Calculated properties

When a freestanding (110)-oriented tetragonal ZrO$_{2}$ (P42/nmc) thin film with a thickness of 6 cation layers (indexed on a 3.6 × 3.6 × 5.2 Å cell, with 1 HCl taken up on each face per 26 Å² cell) is calculated with one-shot HSE06 on r2SCAN+rVV10 orbitals and geometries (remark: not checked against measurements; it may have no barrier to the lower form; sensitive to the arrangement of H; only metastable; the k-mesh can miss a band edge), the ionization energy (IE) on the side with the higher vacuum energy is 7.92 eV, the IE (lower-E$_{vac}$ face) is 7.79 eV, the electron affinity E$_{ea}$ of the termination with the higher vacuum energy is 2.86 eV, the electron affinity of the surface with the lower vacuum level is 2.73 eV and the computed band-gap energy (counting any surface states) is 5.06 eV.